Computed values

## IGZO (InGaZnO4) (P2/m), selenium atom occupying an oxygen lattice site (Se_O), Ga and Zn ordered in rows, charge +1, spin 1/2, on the O site with 2 Ga and 2 Zn at a mean 2.03 Å, about Cs symmetry, nucleus: Zn with 4 O at 1.90 to 2.03 Å and 1 Se at 2.51 Å, 2.51 Å from the atom with the most spin
PBEsol on HSE06 geometries results
remark: this charge is never the stable one; the isotropic part lacks core polarization
isotropic ⁶⁷Zn hyperfine coupling a: -8.16 MHz
axial ⁶⁷Zn hyperfine coupling b (A∥ = a + 2b): 6.10 MHz

## platinum (Pt) (Fm-3m), W on Pt's site at the intrinsic stacking fault on (111)
r²SCAN results
remark: not checked against measurements
segregation energy (on the site nearest the fault plane, negative if bound): -0.058 eV